First-principles data

We ran r2SCAN + Landauer transport on B impurity at the bcc W Σ9 (114)[11̄0] symmetric tilt GB (interstitial, 1.17 solute atoms per nm²) (remark: this method missed its lab check on pure metals' clean boundaries; may not be converged) and found that its additional specific resistance due to the solute is -0.010 fΩ m², its Sharvin-corrected specific resistance is 1.31 fΩ m², its mean reflection coefficient for electrons is 53.3 % and its specific Landauer conductance (per unit area) is 0.4064 ×10¹⁵ S/m².
We ran HSE06 on r2SCAN+rVV10 geometries on HfO₂ in the monoclinic P21/c structure, cation sublattice 6.25% occupied by Mo and 3.12% vacant to compensate the dopant charge (stress-free, one quasi-random Hf29Mo2O64 cell) (remark: not checked against measurements) and found that its HOMO offset relative to the polar orthorhombic Pca2_1 phase, with levels aligned at the anions is -0.02 eV and its conduction-band offset relative to the polar Pca21 phase (anion-aligned) is -0.06 eV.
We ran RPBE//rev-vdW-DF2 on the elementary step CH₂CHCHC* → CHCHCHC* + H* at the N/Ti-terminated (100) surface of TiN and found that its activation barrier relative to the adsorbed reactant is 1.27 eV.
When InBr₂(CO)⁺ formation from gas-phase InBr₃(CO) (e⁻ + InBr₃(CO) → InBr₂(CO)⁺ + Br + 2e⁻) is calculated with ωB97M-V//ωB97X-D3(BJ) (remark: not checked against measurements), the thermodynamic threshold (T = 0 K) is 10.67 eV.
When lithium tantalate in R3c, rhombohedral (LiNbO3-type structure, in tension along [2-1-10], other stresses relaxed) is calculated with r2SCAN, the true stress at 1% elongation is 2.11 GPa, the true stress at 2.5% elongation is 5.16 GPa, the true stress at 5% elongation is 9.77 GPa, the true stress at 7.5% elongation is 13.0 GPa, the true stress at 8.1% elongation is 13.1 GPa and the true stress at 8.8% elongation is 13.0 GPa.
When splitting of chemisorbed SiF₂I into adsorbed SiFI and a fluorine adatom on Si-terminated WSi₂(112) with the tetragonal structure is calculated with rev-vdW-DF2 (remark: this method missed its lab check), the activation barrier relative to the adsorbed reactant is 0.35 eV.
We ran PBE0-D3(BJ)//ωB97X-D3(BJ) on the gas-phase dissociation Sn(dmamp)2 → Sn(dmamp) + dmamp (dmamp: 1-dimethylamino-2-methyl-2-propoxo) (remark: not checked against measurements) and found that its bond dissociation energy D_0 is 3.73 eV.
When Sc-substituted polar orthorhombic ZrO₂ with Sc on 6.25% of cation sites and 1.56% of the O sites vacant to compensate it ((001) film at +1% biaxial strain, one quasi-random Zr30Sc2O63 cell, single domain, axis 1 the long one and 3 along the polarization as counted from fluorite) is calculated with LDA (remark: not checked against measurements), the effective piezoelectric coefficient d33,f of a clamped film along the film normal is -5.12 pm/V.